Computed values

Q: What does r²SCAN+D4 give for monoclinic GaGe2Si15Te2 [C2/m, #12]?
A: The barrier to sliding is 2.20 meV/Å².

Task: estimate the DFT (r2SCAN) result for triclinic AlF20H7LiN4Sc7 [P1, #1].
Answer: shear modulus 33 GPa and Young's modulus 77 GPa

Q: What does hybrid DFT (HSE06) give for rhombohedral Al2Ba2GeO3 [R32, #155]?
A: The calculated band gap is 2.00 eV.

Q: What does DFT (r2SCAN) give for monoclinic Pt3Ta [P21/m, #11]?
A: The bulk modulus is 285 GPa.

Q: What does DFT (r2SCAN) give for Zn13Ga2O16 [I4/mmm]?
A: The volume is 10.0 Å³ per atom.

Q: What does hybrid DFT (HSE06) give for rhombohedral AgK3Te [R3c, #161]?
A: The calculated least direct gap is 2.12 eV and the calculated band gap with spin-orbit coupling is 2.05 eV.

Q: What does DFT (r2SCAN) give for trigonal S38Ta6V13W [P-3, #147]?
A: The density is 4.72 g/cm³, the energy above competing phases is 37 meV/atom, the cohesive energy is 5.05 eV/atom and the states at Fermi level is 0.22 per eV per atom.

Q: What does DFT (r2SCAN) give for orthorhombic Na7O6P [Pna21, #33]?
A: The energy of formation is -1.90 eV per atom.

Q: What does BEEF-vdW, on RPBE's structures give for the (001) surface of WPt3 [Pmmn] (slab: large)?
A: The adsorption energy of C by BEEF-vdW is 1.97 eV, the adsorption energy of O by BEEF-vdW is -0.91 eV and the adsorption energy of C less that of O by BEEF-vdW is 2.88 eV.

Q: What does r²SCAN+rVV10 give for rhombohedral zinc germanium diphosphide (ZnGeP2) [R3m, #160]?
A: The shear modulus is 43 GPa and the Young's modulus is 110 GPa.

Q: What does DFT (r2SCAN) give for monoclinic BaFMgO4P [P21/c, #14]?
A: The calculated band gap is 5.71 eV.

Task: estimate the DFT (r2SCAN) result for Rb3GdSc2O6 [I-42d] (remark: the magnetic order is undecided).
Answer: net moment 0.58 μB per atom

Task: estimate the the study of a defect in DD-RSH-CAM (with r²SCAN+rVV10's lattice and size correction) result for hydrogen in an interstitial position (H_i) in monoclinic O6Sn5 [P21/c, #14].
Answer: defect's acceptor level by DD-RSH-CAM, above the valence-band top 2.05 eV, defect's deepest level by DD-RSH-CAM, from the nearer band edge 0.45 eV, interstitial hydrogen's donor level below the conduction-band bottom, by DD-RSH-CAM 0.45 eV and formation energy of interstitial H⁺ at the valence-band top, from H2 gas, by DD-RSH-CAM -0.45 eV

Task: estimate the hybrid DFT (HSE06) result for orthorhombic As4Cs3NbZr [P212121, #19].
Answer: calculated least direct gap 0.94 eV

Task: estimate the DFT (r2SCAN) result for a (20-3) slab of monoclinic LiO30Ti12Zn5 [Cm, #8] (remark: may be polar).
Answer: surface energy 0.91 J/m²

Task: estimate the band alignment in G0W0 (on r²SCAN's bands) result for a (021) slab of alpha-PbO2-type germanium(IV) oxide [Pbcn, #60].
Answer: ionisation energy by G0W0 10.19 eV and electron affinity by G0W0 at the most stable face 5.47 eV